Calculated properties

Lu3HfN4 (Cmmm); LAK (remark: doubtful: it includes the strain energy of another functional's geometry); formation enthalpy: -2.0 eV/atom
Fe4IrPdSi2 (P-4m2); HSE06; magnetization M: 1.4 μ_B/atom
CdHgZn3Se5 (Imm2), biaxially strained by +3% in the (001) plane; mBJ; CBM effective mass: 0.17 mₑ
Hg3S2Te (P63mc); LDA (remark: doubtful: it includes the strain energy of another functional's geometry); formation enthalpy: -0.2 eV/atom
Y3Rh2PdIn3 (P-62m); PET-OMAD-S (machine-learned potential); wavenumber of the lowest-lying optical phonon at the Brillouin zone centre (negative if imaginary): 72.62 cm^-1
RbFeO6I (P312); AM05+U; maximum local spin moment: 3.856 μ_B
LiMnC2O6 (R-3); r2SCAN; density of states N(E) averaged over approximately EF ± 0.2 eV: 0.535 states/eV per atom; spin polarization P close to the Fermi level: 100 %; maximum local spin moment: 3.658 μ_B
SrIr2B2 (Fddd), +4.5% biaxial strain in the (001) plane; HSEsol; theoretical E_gap: 0.0 eV